Simulation summary

r²SCAN run on monoclinic intermetallic FePd4Au5 in #12 finished: plasma energy ħω_p = 5.35 eV, root mean square (RMS) electron velocity on the Fermi surface = 5.69 ×10⁵ m/s, bulk resistivity × electron mean free path = 11.3 ×10⁻¹⁶ Ω m², minimum plasma frequency = 4.63 eV, highest plasma frequency ω_p in any direction = 6.27 eV, resistivity × MFP along the best axis = 7.41 ×10⁻¹⁶ Ω m²